First-principles data

formula; space group; functional; total magnetic moment per atom [μ_B/atom]
ZrSi2-type HfSi2; -; DFT (r2SCAN); 0.00
PbY3C; Pm-3m; DFT (r2SCAN); 0.00
WMgCa2O6; R-3; DFT (r2SCAN); 0.00
Mo3Ti3Zn4O16; Pmc21; r²SCANh; 0.00